According to HSE06-D3(BJ)//r2SCAN+rVV10, tricarbonyl(trimethylenemethane)ruthenium adsorbed on a full inhibitor layer of butanoic acid (bound by nPrCOOH + OH* → C4H7O2* + H2O; 3.4 per nm²), less one molecule per cell, on non-crystalline SiO2 with 4.1 surface OH groups per square nanometer (1.45 nm² surface unit cell) (remark: not checked against measurements; one patch of a glass that a learned potential made; the slab has a lower form) has a molecular adsorption energy (negative if bound) of -0.62 eV.
At the harmonic transition-state theory on r2SCAN+rVV10//rev-vdW-DF2 level, the reaction Ti(CH3)Cp2* → Ti(CH3)(Cp)* + (Cp)* on Si-terminated C54-TiSi2(111) (remark: the same calculation in rev-vdW-DF2 missed its lab check on barriers; a much lower path may exist; DFT didn't follow the whole path) shows a 200 °C forward rate constant, log10(k/s⁻¹) of -1.9, a 300 °C forward rate constant, log10(k/s⁻¹) of 0.7 and a 400 °C forward rate constant, log10(k/s⁻¹) of 2.6.
At the HSE06 ΔSCF on r2SCAN geometries level, the nearest metal to an H on metal at interstitial H (charge -1) in amorphous In-Ga-Zn-O (In:Ga:Zn = 1:1:4) (remark: not checked against measurements; a learned potential made the glass; some sites include a lasting rearrangement of the glass; most sites probably have a lower form) shows a 1σ scatter in ΔE_B(Ga 2p) over 4 sites where the atom is Ga of 0.36 eV and a 1σ scatter in ΔE_B(Zn 2p) over 10 sites where the atom is Zn of 0.16 eV.
According to B2GP-PLYP-D3(BJ)//ωB97X-D3(BJ), the gas-phase dissociative ionization e⁻ + ZrCl4(PMe3) → ZrCl4⁺ + PMe3 + 2 e⁻ (remark: not checked against measurements) has a thermochemical threshold at 0 K of 12.47 eV.
According to optB88-vdW//rev-vdW-DF2, MoO2Cl2* dissociation to MoOCl2* + O* on O/Mo(321) with an initial coverage of 10.8 O atoms/nm² (1.11 nm² surface supercell) (remark: the same calculation in rev-vdW-DF2 missed its lab check on clean surfaces' barriers; the barrier may be far too high, as the path may not begin at the reactant's lowest pose; the saddle has no imaginary mode on a rigid slab; the layer rearranges into a higher form than its reference, and a lower one may exist; an earlier saddle may be higher) has a transition-state energy referenced to the vapour-phase reactant of -1.89 eV and a coverage-induced shift of the transition-state energy from its clean-surface value, both relative to the gas phase of 3.91 eV.
According to ωB97M-V//ωB97X-D3(BJ), the gas-phase dissociation La(vinyl)Cl2⁻ → LaCl2 + C2H3⁻ (remark: not checked against measurements) has a fragmentation energy at 0 K of 3.82 eV.
At the rev-vdW-DF2 level, the sublimation Cu(OAc)(s) → Cu(OAc)(g) (chain structure, space group P21/m, 4 formula units per primitive cell) (remark: this method missed its lab check on differences between like compounds; a free molecule has an imaginary mode) shows a zero-point contribution to ΔH_sub of -7.3 kJ mol⁻¹.
At the r2SCAN-D4/SMD//B3LYP-D4 level, the aqueous reaction SiF3(N(SiH3)2) + H2SO4 → SiF3(OS(O)2(OH)) + SiH3(NHSiH3) (1 M in pure H2O, no dissociation, no explicit solvent waters) (remark: checked against only a few measurements) shows a Δ_rG(25 °C) of 6.9 kJ mol⁻¹.